r²SCAN gives ZrGaSi2 in Cmcm a formation energy per atom of -0.41 eV per atom.